{"compound": "Sr7Ta4V2O21", "space_group": "P1", "method": "r2SCAN meta-GGA", "maximum magnetic moment on an individual atom [μB]": 1.40, "saturation magnetic polarisation J_s [T]": 0.00, "ferromagnetic stabilization energy relative to the lowest competing magnetic order [meV per magnetic atom]": -28}
{"compound": "NbPTe3Se", "space_group": "P-1", "method": "r2SCAN+rVV10", "remark": "the magnetic order is undecided", "maximum magnetic moment on an individual atom [μB]": 0.27, "saturation magnetic polarisation J_s [T]": 0.00, "absolute spin polarisation at the Fermi level [%]": 0.00, "ferromagnetic stabilization energy relative to the lowest competing magnetic order [meV per magnetic atom]": -3}
{"compound": "Fe2O5Te", "space_group": "P2_1/c, #14", "method": "r2SCAN+U", "maximum magnetic moment on an individual atom [μB]": 3.95, "saturation magnetic polarisation J_s [T]": 0.00, "ferromagnetic stabilization energy relative to the lowest competing magnetic order [meV per magnetic atom]": -128}
{"compound": "C3Cr3Nb", "space_group": "R3m, #160", "method": "r2SCAN meta-GGA", "maximum magnetic moment on an individual atom [μB]": 2.14, "saturation magnetic polarisation J_s [T]": 0.43, "absolute spin polarisation at the Fermi level [%]": 4, "ferromagnetic stabilization energy relative to the lowest competing magnetic order [meV per magnetic atom]": -112}
{"compound": "VAu5BeSb3", "space_group": "Pm", "method": "r2SCAN+rVV10", "maximum magnetic moment on an individual atom [μB]": 2.14, "saturation magnetic polarisation J_s [T]": 0.00, "absolute spin polarisation at the Fermi level [%]": 0.00}
{"compound": "Mn5Al8", "space_group": "I-43m", "method": "r2SCAN meta-GGA", "maximum magnetic moment on an individual atom [μB]": 3.21, "saturation magnetic polarisation J_s [T]": 0.00, "absolute spin polarisation at the Fermi level [%]": 0.00, "ferromagnetic stabilization energy relative to the lowest competing magnetic order [meV per magnetic atom]": -56}
{"compound": "Al2MoO5", "space_group": "P-1, #2", "method": "r2SCAN meta-GGA", "maximum magnetic moment on an individual atom [μB]": 0.96, "saturation magnetic polarisation J_s [T]": 0.00, "ferromagnetic stabilization energy relative to the lowest competing magnetic order [meV per magnetic atom]": -123}
{"compound": "CaCoN", "space_group": "P4_2/mmc, #131", "method": "r2SCAN meta-GGA", "maximum magnetic moment on an individual atom [μB]": 1.40, "saturation magnetic polarisation J_s [T]": 0.00, "ferromagnetic stabilization energy relative to the lowest competing magnetic order [meV per magnetic atom]": -241}
{"compound": "Mn2O5Y2", "space_group": "P-3m1, #164", "method": "r2SCAN+U", "maximum magnetic moment on an individual atom [μB]": 4.11, "saturation magnetic polarisation J_s [T]": 0.00, "ferromagnetic stabilization energy relative to the lowest competing magnetic order [meV per magnetic atom]": -86}
{"compound": "Au2CoMo2Te5", "space_group": "P2_1/m, #11", "method": "r2SCAN+rVV10", "remark": "the magnetic order is undecided", "maximum magnetic moment on an individual atom [μB]": 1.73, "saturation magnetic polarisation J_s [T]": 0.00, "absolute spin polarisation at the Fermi level [%]": 0.00, "ferromagnetic stabilization energy relative to the lowest competing magnetic order [meV per magnetic atom]": -1}
{"compound": "Fe4Ge4Tm3", "space_group": "Immm, #71", "method": "r2SCAN meta-GGA", "remark": "4f moments left out", "maximum magnetic moment on an individual atom [μB]": 2.62, "saturation magnetic polarisation J_s [T]": 0.00, "absolute spin polarisation at the Fermi level [%]": 0.00, "ferromagnetic stabilization energy relative to the lowest competing magnetic order [meV per magnetic atom]": -77}
{"compound": "Rh2SnTa", "space_group": "I4/mmm, #139", "method": "r2SCAN meta-GGA", "remark": "the magnetic order is undecided", "maximum magnetic moment on an individual atom [μB]": 0.16, "saturation magnetic polarisation J_s [T]": 0.08, "absolute spin polarisation at the Fermi level [%]": 22, "ferromagnetic stabilization energy relative to the lowest competing magnetic order [meV per magnetic atom]": 1}
{"compound": "YHfSi", "space_group": "P4/nmm", "method": "r2SCAN meta-GGA", "remark": "the magnetic order is undecided", "maximum magnetic moment on an individual atom [μB]": 0.15, "saturation magnetic polarisation J_s [T]": 0.01, "absolute spin polarisation at the Fermi level [%]": 19, "ferromagnetic stabilization energy relative to the lowest competing magnetic order [meV per magnetic atom]": 1}
{"compound": "Ge2VZr", "space_group": "Immm, #71", "method": "r2SCAN meta-GGA", "maximum magnetic moment on an individual atom [μB]": 1.22, "saturation magnetic polarisation J_s [T]": 0.00, "absolute spin polarisation at the Fermi level [%]": 1, "ferromagnetic stabilization energy relative to the lowest competing magnetic order [meV per magnetic atom]": -32}
{"compound": "Cu2NiO2", "space_group": "C2/c", "method": "r2SCAN+U", "maximum magnetic moment on an individual atom [μB]": 1.58, "saturation magnetic polarisation J_s [T]": 0.00, "ferromagnetic stabilization energy relative to the lowest competing magnetic order [meV per magnetic atom]": -2}
{"compound": "FeO7P2", "space_group": "P2_1, #4", "method": "r2SCAN+U", "maximum magnetic moment on an individual atom [μB]": 4.05, "saturation magnetic polarisation J_s [T]": 0.00, "ferromagnetic stabilization energy relative to the lowest competing magnetic order [meV per magnetic atom]": -15}